Calculated properties

| Formula | System | Functional | Remark | Result |
|---|---|---|---|---|
| single Zn atom adsorbed at a close-packed step of V(110) | - | transition-state theory on RPBE with PBEsol's prefactor | the same calculation in r2SCAN+rVV10 missed its lab check on barriers; the program warned about an electronic state | Γ_hop per path for step descent at 25 °C 490000 s⁻¹; Γ_hop per path for step descent at 100 °C 1.1e+07 s⁻¹; Γ_hop per path for step descent at 250 °C 3.6e+08 s⁻¹; Γ_hop per path for step descent at 400 °C 2.5e+09 s⁻¹ |
| Ge-H bond cleavage of cluster GeH(SiH3)2-H (SiGe model) by F⁻(aq) with NH4⁺(aq) | with 3 extra waters treated explicitly, 1 mol L⁻¹ preassembled etchant, direct pathway involving no adduct | r2SCAN-D4/SMD//B3LYP-D4 | this method missed its lab check | Gibbs free energy of the reactant complex relative to the separated reactants at 25 °C 32.0 kJ mol⁻¹; Gibbs energy of the transition state relative to the separated reactants (Ge-F forms, Ge-N forms, Ge-H breaks and H transfer, 25 °C) 132.5 kJ/mol; Gibbs energy ΔG of the post-reactive complex relative to the reactants at infinite separation (25 °C) 53.1 kJ mol⁻¹ |
| Al on Hf's site near the interface of amorphous HfO2 on amorphous Al2O3 | 1.1 Å into the amorphous HfO2 from interface 2, at a site bonded to 6 O | HSE | one site in one model; a metastable level; this method missed its lab check | ε(0/-1) − E_VBM, a-HfO2 1.06 eV; trap depth below the conduction band of amorphous HfO2, 0/-1 transition 4.49 eV; ε(0/-1) − E_VBM, a-Al2O3 0.81 eV; trap depth below the conduction band of amorphous Al2O3, 0/-1 transition 4.62 eV |
| amorphous Ga-Zn oxide (Ga:Zn = 2:1) | O atom (neighbours Ga at 1.97 Å (which has 4 O), Zn at 1.97 Å (4 O), Zn at 2.10 Å (4 O), Zn at 2.11 Å (4 O); 3.89 Å from the defect) at an O vacancy (charge 0; the missing O was bonded to 3 Ga; nearest metals Ga at 1.6 Å, Ga at 1.7 Å, Zn at 3.4 Å, Zn at 3.4 Å and Ga at 3.5 Å) | r2SCAN ΔSCF | not checked against measurements; a learned potential made the glass; includes a lasting rearrangement of the glass | ΔBE(O 1s) relative to the O mean in the defect-free film 0.34 eV |